First-principles data

HSE06 predicts that boron in an interstitial position in baddeleyite-type HfO₂ (charge 0, spin 1/2, about C1 symmetry, nucleus: Hf with 7 O at 2.04 to 2.23 Å, 2.97 Å from the atom with the most spin) (remark: hardly checked against measurements for such a metal; this charge is never the stable one; the orbital term is left out, and may be large; the isotropic part lacks core polarization) has a hafnium-177 hyperfine interaction tensor eigenvalue closest to zero of 24.2 MHz, a ¹⁷⁷Hf HFC principal value A_ii (second largest in magnitude) of 24.3 MHz and a ¹⁷⁷Hf HFC principal value A_ii (greatest in magnitude) of 28.2 MHz.